Computed values

Calculations on substitutional C at the Si site near the interface between SiO₂ and the polar faces of 4H-SiC (0.9 Å into the amorphous SiO2 from interface 2, the C face, (000-1), of 4H-SiC against SiO2, at a site bonded to 1 C + 3 O) with HSE06 (remark: one site in one model; one charge is only metastable; this method missed its lab check; includes rebonding) yield an E_vert(-1 → 0) − E_V in 4H-SiC of 2.34 eV, a relaxation energy after the vertical transition from charge -1 to 0 of 2.77 eV and a mass-weighted displacement ΔQ between charge states 0 and -1 of 5.9 amu^½ Å.